Simulation summary

When W2CrSe4Te2 [P3m1] (uniaxial [0001] strain of -3.6%) is calculated with rVV10 (remark: not the ground state; doubtful), the strain-induced change in total energy is 5.703 meV per atom and the σ (uniaxial, tension positive) is -2.419 GPa.